Within ωB97X-D3(BJ), the transition state of the gas-phase abstraction MoHCp(CO)3 + CH3 → MoCp(CO)3 + CH4 (doublet-state reaction) is found to have a bond-breaking Mo···H distance of 1.73 angstrom, a Mo-H Mayer bond order (breaking bond) of 0.66, a C-H distance (forming bond) of 2.02 angstrom and a Mayer bond order (MBO) of the C–H bond being formed of 0.18.